With PBEsol, we obtain for LaCuO2 in P63/mmc, no. 194 a low-frequency dielectric constant of 12.3.
With PBEsol, we obtain for RbBa2TaO5 in Immm, no. 71 (remark: doubtful: two programs disagree under PBEsol) a low-frequency dielectric constant of 31.7.